First-principles data

Ni3Ag7Cu2Sn4 [Pm], Au-on-Cu substitution (next to 4 Ag, 4 Ni and 4 Sn), site fraction 1/4 | PBEsol | cell parameter a: 5.634 Å | unit-cell parameter b: 4.503 Å | c-axis length: 10.24 Å | mean distance between the dopant and its 12 nearest neighbours: 2.866 Å | change in cell volume per atom: 1.149 %
Ag8Sb(1 0 0) slab [I4/mmm], 13.0-Å-thick slab | PET-OMat-S (machine-learned potential) | surface energy γ: 0.79 J m⁻²
TaMoS2Se2 [P3m1], P-on-Se substitution (site 1 of 4), site fraction 1/12 | vdW-DF-cx | DOS near EF (about ±0.4 eV): 0.463 states/eV per atom
BaRhCu2(11-20) slab [R3m], 4.3-Å-thick slab | HSE06 | calculated band gap Eg: 0.00 eV
Sr2Au2Bi, (110)-oriented film, film thickness ~14 Å, plane indexed on the ordered lattice, Ba replacing the outermost Sr atoms | r²SCAN | calculated band gap Eg: 0.00 eV
Sc4C2SbTe(11-20) slab [P-6m2], 8.6-Å-thick slab | PBEsol (remark: doubtful: this method may have relaxed the cell to another structure than the given one) | WF: 3.51 eV
MgPd5Ga [P4/mmm], neutral Pd-on-Mg antisite, 28-atom cell | HSE06 | DOS near EF (about ±0.4 eV): 0.328 states/eV per atom
Na2AgCl3 [Fmmm] | MACE-MPA-0 (machine-learned potential) | K0: 26 GPa